DFT results

Crystal & Symmetry & System & Functional & Remark & Result \\
\hline
CuAu-ordered GaAlAs$_2$ & - & ε$_{biax}$ = -2.25% in the (100) plane & optPBE-vdW & - & volume 23 Å³/atom \\
Mo$_2$Al$_2$C & P6$_3$/mmc & - & PBEsol & - & resistivity at 300 K 25 μΩ cm \\
AgZn$_2$AlS$_3$O & Cm & - & r²SCAN & - & highest zone-centre vibration of the computed cell 688.7 cm⁻¹; energy of mixing from AgZn2AlS4 and AgZn2AlO4 in the I-42m structure 39.72 meV/atom \\
RbLaSSe & R3m & - & r²SCAN & without LO-TO splitting & highest zone-center phonon 219 cm-1 \\
GdYMn$_2$Fe$_2$Si$_4$ & C222 & - & PBEsol & - & density 6.454 g/cm³; mean distance to the nearest neighbour 2.445 Å; lattice constant a 5.447 Å; lattice constant b 10.06 Å; lattice constant c 5.446 Å; mean distance from Y to its 16 nearest neighbours 3.081 Å \\
CdGaAlSSe$_3$ & P1 & ε$_{biax}$ = +1% in the (001) plane & SevenNet-0 (machine-learned potential) & - & volume 26 Å³/atom \\
Al$_4$NP$_2$As & P$\bar{4}$m2 & - & PBEsol & - & volume 18 Å³/atom \\
La$_2$Rh & R$\bar{3}$m & - & optB88-vdW & without LO-TO splitting & highest zone-center phonon 130 cm-1 \\
CuCdAlS$_3$ & Cm & - & optB88-vdW+U & - & volume 21 Å³/atom \\
Pt3Te2 & R32 & - & PBEsol & - & bulk modulus 123 GPa \\
RhClIBr & C2 & - & LDA & doubtful: it includes the strain energy of another functional's geometry & formation energy -0.7 eV/atom \\
Cs$_3$K$_2$LiSb$_2$ & R$\bar{3}$m & - & PBEsol & - & elastic constant C13 2.81 GPa; elastic constant C33 31.31 GPa; elastic constant C44 4.34 GPa; Poisson's ratio (Hill average) 0.266; longitudinal speed of sound in a polycrystal 2.434 km/s; transverse speed of sound in a polycrystal 1.374 km/s \\
Bi2TaNbO8 & P2 & - & r²SCAN & - & hole mass (harmonic mean over directions) 0.863 m_e; highest zone-centre vibration of the computed cell 756.8 cm⁻¹; energy of mixing from BiNbO4 and BiTaO4 in the P2/c structure 0.459 meV/atom \\
LiRh$_2$Ga & Fm$\bar{3}$m & at the lattice parameters of LiRh$_2$Al & r²SCAN & - & lowest optical phonon at the zone centre (negative if imaginary) 169.0 cm⁻¹ \\
InGaTe$_3$ & Cmc2$_1$ & ε = +4.5% along [100], all other strain components zero & rVV10 & - & calculated band gap 0.0 eV \\
Hg3Zn2Se2Te3 & R3m & - & PET-OMat-S (machine-learned potential) & - & volume 31 Å³/atom \\